At the PBEsol level, Sb on As's site in zinc-blende InAs (F-43m) (neutral) (remark: the host's gap nearly or wholly closes in this functional) shows an isotropic on-site force constant of Sb of 8.9 eV/Å².
According to r2SCAN ΔSCF on r2SCAN+rVV10 geometries, a Cl atom (bonded to Mo, and to Ru of the surface; one of 2 alike) of intact adsorbed MoO2Cl2 on Ru(0001) with one hcp-bound O atom per four top-layer Ru atoms (2×2 periodicity) (coverage 0.99 per nm²) (remark: its lab check passed, but had no case like this; at best metastable, as a reacted form is lower) has a Cl 2p3/2 binding energy (referenced to the Fermi level, calibrated to one measured line) of 198.37 eV.
According to ωB97M-V//ωB97X-D3(BJ), the gas-phase dissociative electron attachment e⁻ + BH2(NMe2) → BH(NMe2)⁻ + H (remark: not checked against measurements) has a thermochemical threshold Eth(0 K) of 4.62 eV.
At the r2SCAN level, silicon-doped InP (F-43m) with a dopant concentration of 3.1×10²⁰ atoms/cm³ (1.56% of the phosphorus replaced) (periodic array of neutral dopants, at the undoped r2SCAN+rVV10 lattice) (remark: not checked against measurements) shows a SOC-induced change in E_VBM − EF (undoped host, rigid-band approximation, same hole concentration) of 0.025 eV.
At the PBE0-D3(BJ)//ωB97X-D3(BJ) level, the reaction AlH2Cl(g) → AlH2(g) + Cl(g) (remark: not checked against measurements) shows a bond dissociation energy D_0 of 5.00 eV.
According to scalar-relativistic MP2, a pair of neutral Mo and Cd atoms in vacuum (lowest electronic state found, head-on collision, by centre-of-mass energy) (remark: not checked against measurements) has a r_min at 1 eV of 2.275 Å, a r_min at 3 eV of 2.073 Å, a r_min at 10 eV of 1.791 Å, a r_min at 30 eV of 1.499 Å, a r_min at 100 eV of 1.184 Å and a r_min at 300 eV of 0.931 Å.
According to RPBE//rev-vdW-DF2, the reaction CH3CH* → CH3* + CH* on Si-terminated MnP-type RhSi(011) (axes b < a < c) (remark: not checked against measurements) has a reaction energy relative to isolated adsorbed species, without coadsorbate interactions of 0.30 eV.
At the PBEsol level, an interstitial Au atom in monoclinic IGZO (InGaZnO4) (P2/m) (with its cations ordered, in the lowest form on its migration path) (remark: depends on the cell's size; a rival form or path lies close; not checked against measurements) shows a ΔV_rel (q = +1, EF = EV) of 25.5 Å^3 and a relaxation volume for q = +1, EF at the CBM of 28.9 Å^3.